compound, space group, case, functional, bulk modulus B_0 [GPa]
Mo2W2Ir2PtAg, "Pm, #6", 2 + 2 superlattice, SevenNet-0 (machine-learned potential), 307
Sc2Ag2Cu2InGa, P-4m2, 1 + 1 superlattice, DFT-HSE06, 97
Mg2CoRhGa3, "P2/m, #10", 2 + 2 superlattice, PET-OMat-S (machine-learned potential), 81
Si2SnGe, P-4m2, 1 + 1 superlattice, WC, 70
Ru3Co2Cu, "P3m1, #156", -, MACE-MPA-0 (machine-learned potential), 222
CrMoAs4, "P-6m2, #187", 1 + 1 superlattice, DFT-PBEsol, 113
YAgTe2, P-3m1, -, PET-OMat-S (machine-learned potential), 46
Sr2RuNbO6, Fm-3m, -, SevenNet-l3i5 (machine-learned potential), 171